SrCa<sub>2</sub>Zn (P4/mmm, no. 123)
functional: HSE06 hybrid DFT
calculated band gap E<sub>g</sub>: 0.00 eV

ferroelectric lithium tantalate (R3c, no. 161), -3% uniaxial strain along [0001]
functional: r2SCAN meta-GGA
mean strain normal to the load axis: 0.901 %